Computed values

Calculations on MgCdPbSiPAs3 (P1, #1) with SevenNet-0 (machine-learned potential) yield a polycrystalline shear wave velocity of 1.466 km/s and a Debye temperature from elastic constants of 164.4 K.
Calculations on CaMg2AsSb (P3m1, #156) with DFT-HSE06 yield a computed bandgap of 1.57 eV.
Calculations on AgInSn2 (P4/mmm, #123) (+6.75% [100]/[001] shear strain) with DFT-r2SCAN yield a lowest ω_opt(Γ) (< 0 if imaginary) of 15.21 cm⁻¹.
With PET-OMAD-S (machine-learned potential), we obtain for Sc3AlPb (Pm-3m, #221) a polycrystalline P-wave velocity of 4.418 km/s, a polycrystalline shear wave velocity of 2.569 km/s and a Debye temperature from elastic constants of 286.9 K.
With HISS, we obtain for VCu4 (C2/m, #12) (remark: not the ground state) an average volume per atom of 12.9 A^3/atom.
With DFT-PBEsol, we obtain for lithium oxide (Li2O) (P42/mnm, #136) (under biaxial strain of +3% in the (001) plane, other dimensions fixed) a mean NN distance of 1.932 Å, a shortest O nearest-neighbour distance of 1.932 Å and a maximum first-shell bond length around oxygen of 1.947 Å.
With DFT-PBEsol, we obtain for Sr2SF2 (I4/mmm) an average electronic part of the relative permittivity of 3.745, a n_∞ (orientational average) of 1.935 and a double refraction (n_e − n_o) of -0.138.
With PET-OMat-S+D3(BJ) (machine-learned potential), we obtain for ordered Hg0.2Zn0.8S0.6Te0.4 (Imm2, #44) a compression modulus of 59 GPa.
Calculations on Pb3SeTe2 (P-3m1, #164) with CHGNet 0.3.0 (machine-learned potential) (remark: without LO-TO splitting) yield a maximum zone-center phonon frequency (no LO-TO splitting) of 97 cm⁻¹.
Calculations on cupric oxide (CuO) (P42/mmc, #131) ([001] axis strained uniaxially by +1.2%) with DFT-r2SCAN yield a resistivity ρ at 300 K of 35.3 μΩ cm.
With DFT-HSE06, we obtain for Ca2Pt2Ga (Immm, #71) a computed bandgap of 0.00 eV.
With vdW-DF3-opt2, we obtain for Ge3STe5 (P3m1) (on the lattice of Zr3STe5) a computed bandgap of 0.00 eV.
With optB86b-vdW, we obtain for PtZn2Al (Pmmn, #59) a computed bandgap of 0.00 eV.
With SCAN, we obtain for KSrI3 (Cmcm, #63) a computed E_g^dir of 4.408 eV.
With DFT-PBEsol, we obtain for InGa3Sb2As2 (R3m) an average DOS within approximately ±0.2 eV of the Fermi level of 0.035 states/eV per atom, a G_Hill of 31.02 GPa, an E_Hill of 78.49 GPa, a C11 of 101.6 GPa, a C12 of 35.15 GPa and a C13 of 28.87 GPa.
Calculations on ordered Sn0.125Si0.875C (R3m, #160) with GFN1-xTB (tight binding) yield a CBM effective mass of 0.82 m_0.